Computed values

PBE run on Al3Co (P4/mmm) finished: lattice parameter along the a axis = 2.756 Å, c = 7.499 Å, crystallographic density Dx = 4.077 g/cm³, average nearest-neighbor distance = 2.550 Å, shortest interatomic contact = 2.481 Å
PBE run on ordered W0.5Mo0.5N (P3m1), B atom occupying a N lattice site (B_N) (site 3 of 4), 25% B finished: lattice parameter along the a axis = 2.889 Å, c = 11.60 Å, average nearest-neighbor distance at the 6-coordinate dopant site = 2.229 Å, change in cell volume per atom = 2.685 %
PBEsol run on ordered Mg0.5Zn0.5Te (P-4m2), Sb atom occupying a Te lattice site (Sb_Te), 6.25% Sb finished: lattice parameter along the a axis = 4.377 Å, c = 6.390 Å, average nearest-neighbor distance at the 4-coordinate dopant site = 2.699 Å, change in cell volume per atom = -0.030 %
PBE run on In3GaAs2Sb2 (Cm) finished: lattice parameter along the a axis = 7.695 Å, unit-cell parameter b = 4.454 Å, c = 14.78 Å, crystallographic density Dx = 5.377 g/cm³, average nearest-neighbor distance = 2.670 Å, average distance d_avg from Ga to the 4 nearest atoms = 2.659 Å
r2SCAN run on TiNbB4 (P6/mmm) finished: lattice parameter along the a axis = 3.065 Å, c = 6.543 Å
PBEsol run on Mg2ZnO3 (Pmmm) finished: lattice parameter along the a axis = 2.996 Å, unit-cell parameter b = 4.229 Å, c = 8.978 Å
PBEsol run on ZrSb (P213) finished: lattice parameter along the a axis = 5.614 Å, crystallographic density Dx = 7.995 g/cm³, average nearest-neighbor distance = 2.919 Å, shortest interatomic contact = 2.919 Å
PBE+D3(BJ) run on ordered Hf0.5Zr0.5Se2 (P-3m1) finished: lattice parameter along the a axis = 3.727 Å, c = 12.10 Å
PBE+D3(BJ) run on Hf2Se6Zr (P-3m1), Sc atom occupying a Zr lattice site (Sc_Zr), 1 in 4 finished: lattice parameter along the a axis = 3.726 Å, c = 17.96 Å, average nearest-neighbor distance at the 6-coordinate dopant site = 2.676 Å, change in cell volume per atom = -1.191 %
PBE run on AlGaIn3Sb5 (Cm), Cd atom occupying an In lattice site (Cd_In) (site 1 of 3), 1 in 9 finished: lattice parameter along the a axis = 15.14 Å, unit-cell parameter b = 4.546 Å, c = 11.18 Å, average nearest-neighbor distance at the 4-coordinate dopant site = 2.821 Å, change in cell volume per atom = -1.001 %
LDA run on AuCuO (Cmme) (remark: doubtful) finished: lattice parameter along the a axis = 6.020 Å, unit-cell parameter b = 6.843 Å
PBEsol run on Ba3O16P4Sr3 (C2/m), F atom occupying an O lattice site (F_O) (site 1 of 6), 1 in 16 finished: lattice parameter along the a axis = 14.09 Å, unit-cell parameter b = 5.499 Å, c = 9.641 Å, mean distance between the dopant and the closest atom = 2.386 Å, change in cell volume per atom = 2.523 %
PBE run on In2AsSb (R-3m) finished: lattice parameter along the a axis = 4.125 Å, c = 21.49 Å
PBEsol run on ordered Ge0.125Si0.875 (R3), As atom occupying a Ge lattice site (As_Ge), 1 in 4 finished: lattice parameter along the a axis = 9.391 Å, c = 5.741 Å, average nearest-neighbor distance at the 4-coordinate dopant site = 2.438 Å, change in cell volume per atom = -0.116 %
r2SCAN run on ordered Si0.5Ge0.5 (P-3m1), Al atom occupying a Si lattice site (Al_Si) (next to 4 Si), 1 in 16 finished: lattice parameter along the a axis = 3.912 Å, c = 12.98 Å, average nearest-neighbor distance at the 4-coordinate dopant site = 2.433 Å, change in cell volume per atom = 0.744 %
PBE run on HfMgN2 (I-42d), Al atom occupying a Hf lattice site (Al_Hf), 1 in 8 finished: lattice parameter along the a axis = 4.823 Å, c = 9.620 Å, average nearest-neighbor distance at the 4-coordinate dopant site = 1.932 Å, change in cell volume per atom = -1.832 %
r2SCAN run on HfZrGe2O8 (C2) finished: lattice parameter along the a axis = 6.877 Å, unit-cell parameter b = 10.53 Å, c = 4.863 Å
r2SCAN run on GaIn5N6 (P31m), Sn atom occupying an In lattice site (Sn_In) (site 2 of 2), 1 in 15 finished: lattice parameter along the a axis = 6.048 Å, c = 5.652 Å, average nearest-neighbor distance at the 4-coordinate dopant site = 2.114 Å, change in cell volume per atom = 0.451 %
PBEsol run on rock salt rubidium bromide finished: lattice parameter along the a axis = 6.843 Å, crystallographic density Dx = 3.429 g/cm³, average nearest-neighbor distance = 3.421 Å, shortest interatomic contact = 3.421 Å [observed: a = 6.87 Å (NaCl structure), density 3.35 g/cm³ (single crystal, 300 K)]
PBE run on BaSrTi2O6 (R3m), F substituting for O (6-fold site), 16.7% F finished: lattice parameter along the a axis = 5.725 Å, c = 13.93 Å, mean distance between the dopant and the closest atom = 2.195 Å, change in cell volume per atom = 1.055 %
PBEsol run on FeNi6Pt (P4/mmm), Al atom occupying a Pt lattice site (Al_Pt), 1 in 4 finished: lattice parameter along the a axis = 3.543 Å, c = 7.038 Å, average nearest-neighbor distance at the 12-coordinate dopant site = 2.510 Å, change in cell volume per atom = -0.828 %
PBE run on BaPtSb (P-6m2), Cu substituting for Pt, 1 in 8 finished: lattice parameter along the a axis = 4.589 Å, c = 4.959 Å, average nearest-neighbor distance at the 3-coordinate dopant site = 2.588 Å, change in cell volume per atom = -0.200 %
PBEsol run on Cd2HgTe3 (P3m1), Ga substituting for Cd (site 2 of 2), 12.5% Ga finished: lattice parameter along the a axis = 4.611 Å, c = 11.18 Å, average nearest-neighbor distance at the 4-coordinate dopant site = 2.741 Å, change in cell volume per atom = -0.114 %
PBEsol run on dinickel boride (Ni2B) (I4/mcm) finished: lattice parameter along the a axis = 4.920 Å, c = 4.208 Å [observed: a = 4.98, c = 4.24 Å (CuAl2 type (C16))]
r2SCAN run on AgAsClIn (P3m1) finished: lattice parameter along the a axis = 4.286 Å, c = 7.062 Å
PBE run on wurtzite GaAs (P63mc), S substituting for As, under -1.2% of biaxial strain in the (0001) plane, 1 in 36 finished: lattice parameter along the a axis = 4.001 Å, c = 6.682 Å, average nearest-neighbor distance at the 4-coordinate dopant site = 2.492 Å, change in cell volume per atom = -0.213 %
PBEsol run on HfO6Ta2 (I4/mmm) finished: lattice parameter along the a axis = 3.537 Å, c = 14.79 Å, crystallographic density Dx = 11.42 g/cm³, average nearest-neighbor distance = 2.148 Å, shortest interatomic contact = 2.142 Å
PBEsol run on F12ORb2Zr3 (R-3m), Cs atom occupying a Rb lattice site (Cs_Rb) (site 3 of 3), 1 in 4 finished: lattice parameter along the a axis = 7.721 Å, c = 30.25 Å, average nearest-neighbor distance at the 6-coordinate dopant site = 2.939 Å, change in cell volume per atom = 1.751 %
PBE+D3(BJ) run on MoS2Se2W (P3m1) finished: lattice parameter along the a axis = 3.212 Å, c = 24.89 Å
PBEsol run on FeNiSi2Y (I-4m2) finished: lattice parameter along the a axis = 3.850 Å, c = 9.722 Å, crystallographic density Dx = 5.984 g/cm³, average nearest-neighbor distance = 2.410 Å, shortest interatomic contact = 2.266 Å
PBEsol run on GeMg2N4Si (P2_1), C atom occupying a N lattice site (C_N) (site 4 of 4), 1 in 16 finished: lattice parameter along the a axis = 5.386 Å, unit-cell parameter b = 5.110 Å, c = 6.577 Å, average nearest-neighbor distance at the 4-coordinate dopant site = 2.025 Å, change in cell volume per atom = 1.067 %
PBEsol run on baddeleyite titanium dioxide finished: lattice parameter along the a axis = 4.784 Å, unit-cell parameter b = 4.866 Å, c = 5.004 Å